compound; case; method; remark; result
TiCl4 + SiH(CH3)3 → TiHCl3 + SiCl(CH3)3 (gas-phase ligand exchange); -; transition-state theory with Eckart tunneling on CCSD(T)//ωB97X-D3(BJ); "not checked against measurements; its basis overbinds saddles with such heavy atoms, so the barrier is probably too low"; "log10 of the rate constant in cm³ molecule⁻¹ s⁻¹ (100 °C, high-pressure limit) -28.6; log10 of the rate constant in cm³ molecule⁻¹ s⁻¹ (200 °C, high-pressure limit) -25.5; log10 of the rate constant in cm³ molecule⁻¹ s⁻¹ (300 °C, high-pressure limit) -23.5; log10 of the rate constant in cm³ molecule⁻¹ s⁻¹ (400 °C, high-pressure limit) -22.1"
gas-phase DEA reaction CrOF3 + e⁻ → CrOF2 + F⁻; -; r²SCAN-D4//ωB97X-D3(BJ); not checked against measurements; thermochemical threshold energy at 0 K 0.81 eV
the gas-phase dissociative ionization e⁻ + IrI3 → IrI2 + I⁺ + 2 e⁻; -; B2GP-PLYP-D3(BJ)//ωB97X-D3(BJ); "not checked against measurements; includes a large, rough spin-orbit shift; a ground state's spin is unsure"; thermochemical threshold energy at 0 K 12.08 eV
second transition state in the aqueous oxidation of the Si-Si bond of SiF2-Si on an edge of a ten-atom cage cut from silicon and capped with H, as on a (100) face (a cluster model of silicon) by HO2⁻; "3 further explicit waters, etchant at 1 mol/L, multistep oxidation; at this point: Si-O forms, Si-Si breaks, O-O breaks and H transfer"; ωB97M-V/SMD//B3LYP-D4; -; "Si-Si Wiberg bond order (bond to the leaving group) 0.60; intrinsic atomic orbital charge on the central Si 1.39 e; intrinsic atomic orbital charge on the leaving Si -0.04 e"